DFT results

Compound  Case  Theory  Remark  Shortest bond length C-H [Å]  Longest bond length C-H [Å]  Height above the adsorbate-free surface's top heavy atom [Å]
pristine AlN (10-10) facet  C atom (in C2H6N; bonded to 3 H and N; C-N 1.46 Å) of the adsorbed product of the step Ti(NMe2)4 → Ti(NMe2)3* + NMe2*, coverage 1.08 × 10¹⁴ cm⁻²  r2SCAN+rVV10  the product may have lower forms  1.08  1.10  2.6
(-111) face of monoclinic-phase HfO2 hydroxylated to 2.3 terminal and 2.3 bridging OH nm⁻² with 2.3 coadsorbed H2O nm⁻²  C atom (in C6H19HfN3; bonded to 3 H and N; C-N 1.46 Å; one of 4 alike) of reacted Hf(NMe2)4 (split into C6H19HfN3 (with H from the slab, on Hf and O) and C2H7N (with H from the slab, with no bond to the surface)), coverage 0.76 × 10¹⁴ cm⁻²  r2SCAN+rVV10  other products may be lower  1.09  1.10  0.8